r²SCAN run on F₁₂In₂Sr₃ (P4/mbm) finished: highest polar longitudinal frequency = 490 cm-1
r²SCAN+U+rVV10 and HSE06 run on TiBr2 (P-3m1) finished: highest polar longitudinal frequency = 257 cm-1
r²SCAN and r²SCAN+rVV10 run on CH₃N₄NaO₂ (P2₁/c) finished: highest polar longitudinal frequency = 3692 cm-1
r²SCAN run on F₆TiZn (R3̄) finished: highest polar longitudinal frequency = 716 cm-1
r²SCAN run on O₆RbTe₂Y (Pnma) finished: highest polar longitudinal frequency = 822 cm-1
r²SCAN run on Cu₂HgS₃SiTe (Cm) finished: highest polar longitudinal frequency = 497 cm-1
r²SCAN and HSE06 run on CdF₆Rh (R3̄) finished: highest polar longitudinal frequency = 663 cm-1
r²SCAN run on AgMgF3 (R-3c) (remark: has imaginary modes) finished: highest polar longitudinal frequency = 567 cm-1
r²SCAN and r²SCAN+rVV10 run on CuIn₅Se₈ (P4̄2m) finished: highest polar longitudinal frequency = 236 cm-1
r²SCAN and r²SCAN+rVV10 run on B₂Ba₂S₆Sr (C2/m) finished: highest polar longitudinal frequency = 888 cm-1
r²SCAN and HSE06 run on Ag₂F₆Ru (C2/m) (remark: has imaginary modes) finished: highest polar longitudinal frequency = 655 cm-1
r²SCAN and r²SCAN+rVV10 run on WMo2Te2Se4 (P3m1) finished: highest polar longitudinal frequency = 347 cm-1